Q: What does DFT (PBEsol) give for P substituting for O (site 7 of 8) in AgNb3O8 (Cm) (1 in 24)?
A: The calculated widest DOS gap near the Fermi level EF is 0.765 eV and the calculated E_gap (HOMO-LUMO) is 0.126 eV.

Q: What does GW (G0W0@r2SCAN) give for a neutral Ge vacancy (site 1 of 2) in GeNO2 (Pm) (32-atom cell) (remark: doubtful)?
A: The calculated widest DOS gap near the Fermi level EF is 3.202 eV.

Q: What does DSH give for Y2TaNbO8 (Cm, No. 8)?
A: The calculated widest DOS gap near the Fermi level EF is 6.554 eV and the calculated E_gap (HOMO-LUMO) is 6.554 eV.

Task: estimate the DD-r2SCANH result for Hg at the Al position (site 4 of 6) in Al6P3As2Sb (Cm, No. 8) (1/36 substitution).
Answer: calculated widest DOS gap near the Fermi level EF 1.137 eV and maximum spin magnetic moment on a single atom 0.212 Bohr magnetons